First-principles data

Q: What does DFT-r2SCAN give for Zr at the Σ19(331)[1-10] STGB in fcc Cu (one impurity atom per 1.11 nm²) (remark: this method missed its lab check)?
A: The solute binding energy at the most stable site relative to a substitutional site in bulk Cu, negative if bound is -0.77 eV.